With r2SCAN+rVV10, we obtain for rhombohedral La4Rh2I [No. 166] a mean Bader charge (La) of 1.14 e, a mean Bader charge (Rh) of -1.88 e and a mean Bader charge (I) of -0.82 e.

With r2SCAN, we obtain for monoclinic Sr2InSn3 [No. 8] a mean Bader charge (Sr) of 1.34 e, a mean Bader charge (In) of -0.39 e and a mean Bader charge (Sn) of -0.76 e.

With r2SCAN, we obtain for trigonal MgIrF6 [No. 149] a mean Bader charge (Mg) of 1.81 e, a mean Bader charge (Ir) of 2.21 e and a mean Bader charge (F) of -0.67 e.

With r2SCAN, we obtain for monoclinic Cu2HgSnTeS3 [No. 8] a mean Bader charge (Cu) of 0.48 e, a mean Bader charge (Hg) of 0.44 e, a mean Bader charge (Sn) of 1.30 e, a mean Bader charge (Te) of -0.30 e and a mean Bader charge (S) of -0.80 e.

Calculations on trigonal LaScAg2Sn2 [No. 156] with r2SCAN yield a mean Bader charge (La) of 1.47 e, a mean Bader charge (Sc) of 1.55 e, a mean Bader charge (Ag) of -0.75 e and a mean Bader charge (Sn) of -0.76 e.

Calculations on hexagonal Zr3Cu2AuAl3 [No. 189] with r2SCAN yield a mean Bader charge (Zr) of 1.47 e, a mean Bader charge (Cu) of -2.17 e, a mean Bader charge (Au) of -3.29 e and a mean Bader charge (Al) of 1.08 e.

With r2SCAN+rVV10, we obtain for rhombohedral Cs4ThNp3Se8 [No. 166] a mean Bader charge (Cs) of 0.75 e, a mean Bader charge (Th) of 2.16 e, a mean Bader charge (Np) of 1.75 e and a mean Bader charge (Se) of -1.30 e.

With r2SCAN, we obtain for cubic AuCr2S4 [No. 227] a mean Bader charge (Au) of 0.31 e, a mean Bader charge (Cr) of 1.39 e and a mean Bader charge (S) of -0.77 e.

Calculations on tetragonal Fe5AlSi4 [No. 123] with r2SCAN yield a mean Bader charge (Fe) of -0.84 e, a mean Bader charge (Al) of 2.09 e and a mean Bader charge (Si) of 0.53 e.

Calculations on tetragonal Sr2Pd3AgAl4 [No. 115] with r2SCAN yield a mean Bader charge (Sr) of 1.39 e, a mean Bader charge (Pd) of -2.21 e, a mean Bader charge (Ag) of -1.30 e and a mean Bader charge (Al) of 1.29 e.

Calculations on monoclinic Mg2RuZn6 [No. 12] with r2SCAN yield a mean Bader charge (Mg) of 1.58 e, a mean Bader charge (Ru) of -1.70 e and a mean Bader charge (Zn) of -0.24 e.

With r2SCAN+rVV10, we obtain for Rb2AcBiSe4 [P2/m] a mean Bader charge (Rb) of 0.79 e, a mean Bader charge (Bi) of 1.19 e, a mean Bader charge (Ac) of 1.99 e and a mean Bader charge (Se) of -1.19 e.

With r2SCAN, we obtain for BaBiTaO6 [P-31c] a mean Bader charge (Ba) of 1.71 e, a mean Bader charge (Bi) of 2.61 e, a mean Bader charge (Ta) of 3.00 e and a mean Bader charge (O) of -1.22 e.

Calculations on orthorhombic SrPdGa2Si [No. 44] with r2SCAN yield a mean Bader charge (Sr) of 1.36 e, a mean Bader charge (Pd) of -0.80 e, a mean Bader charge (Ga) of -0.08 e and a mean Bader charge (Si) of -0.41 e.

Calculations on monoclinic Y4MgS7 [No. 8] with r2SCAN yield a mean Bader charge (Y) of 2.04 e, a mean Bader charge (Mg) of 1.71 e and a mean Bader charge (S) of -1.41 e.

With r2SCAN+rVV10, we obtain for rhombohedral Rb6PbCl8 [No. 148] a mean Bader charge (Rb) of 0.86 e, a mean Bader charge (Pb) of 1.29 e and a mean Bader charge (Cl) of -0.80 e.

Calculations on HfZr2Pd9 [P4/mmm] with r2SCAN yield a mean Bader charge (Hf) of 1.85 e, a mean Bader charge (Zr) of 1.81 e and a mean Bader charge (Pd) of -0.61 e.

With r2SCAN, we obtain for monoclinic RhPd8Pt2 [No. 12] a mean Bader charge (Rh) of 0.16 e, a mean Bader charge (Pd) of 0.02 e and a mean Bader charge (Pt) of -0.18 e.

Calculations on monoclinic Ba4GeAt4 [No. 12] with r2SCAN+rVV10 yield a mean Bader charge (Ba) of 1.32 e, a mean Bader charge (Ge) of -2.16 e and a mean Bader charge (At) of -0.77 e.

With r2SCAN+U, we obtain for orthorhombic CaMnO3 [No. 62] a mean Bader charge (Ca) of 1.60 e, a mean Bader charge (Mn) of 2.02 e and a mean Bader charge (O) of -1.21 e.

With r2SCAN, we obtain for tetragonal Y2InGa2 [No. 127] a mean Bader charge (Y) of 1.56 e, a mean Bader charge (In) of -0.64 e and a mean Bader charge (Ga) of -1.24 e.

Calculations on monoclinic C18H20O8P2Pb [No. 5] with r2SCAN+rVV10 yield a mean Bader charge (Pb) of 1.55 e, a mean Bader charge (H) of 0.12 e, a mean Bader charge (C) of 0.01 e, a mean Bader charge (P) of 3.45 e and a mean Bader charge (O) of -1.38 e.

Calculations on triclinic V2O2F3 [No. 2] with r2SCAN+U yield a mean Bader charge (V) of 2.19 e, a mean Bader charge (O) of -1.12 e and a mean Bader charge (F) of -0.72 e.

Calculations on orthorhombic BaPtZn3 [No. 74] with r2SCAN yield a mean Bader charge (Ba) of 1.25 e, a mean Bader charge (Pt) of -1.41 e and a mean Bader charge (Zn) of 0.05 e.

Calculations on monoclinic Na3Li2AgCl6 [No. 12] with r2SCAN yield a mean Bader charge (Na) of 0.88 e, a mean Bader charge (Li) of 0.92 e, a mean Bader charge (Ag) of 0.61 e and a mean Bader charge (Cl) of -0.85 e.

With r2SCAN+rVV10, we obtain for MgHg2CdS4 [I-42m] a mean Bader charge (Mg) of 1.67 e, a mean Bader charge (Hg) of 0.59 e, a mean Bader charge (Cd) of 0.94 e and a mean Bader charge (S) of -0.95 e.

Calculations on HfCu2Zn3 [P6/mmm] with r2SCAN yield a mean Bader charge (Hf) of 1.60 e, a mean Bader charge (Cu) of -0.54 e and a mean Bader charge (Zn) of -0.17 e.

With r2SCAN, we obtain for rhombohedral LaCoZn2 [No. 160] a mean Bader charge (La) of 1.32 e, a mean Bader charge (Co) of -0.56 e and a mean Bader charge (Zn) of -0.38 e.

Calculations on triclinic BaV2O2F8 [No. 2] with r2SCAN+rVV10 yield a mean Bader charge (Ba) of 1.79 e, a mean Bader charge (V) of 2.45 e, a mean Bader charge (O) of -0.69 e and a mean Bader charge (F) of -0.66 e.

Calculations on tetragonal BaRuIrP2 [No. 119] with r2SCAN yield a mean Bader charge (Ba) of 1.35 e, a mean Bader charge (Ru) of -0.02 e, a mean Bader charge (Ir) of -0.49 e and a mean Bader charge (P) of -0.42 e.

Calculations on orthorhombic BaNi2In3 [No. 63] with r2SCAN yield a mean Bader charge (Ba) of 1.13 e, a mean Bader charge (Ni) of -0.44 e and a mean Bader charge (In) of -0.08 e.

With r2SCAN+U, we obtain for trigonal RbBaMoF6 [No. 163] a mean Bader charge (Rb) of 0.92 e, a mean Bader charge (Ba) of 1.75 e, a mean Bader charge (Mo) of 2.15 e and a mean Bader charge (F) of -0.80 e.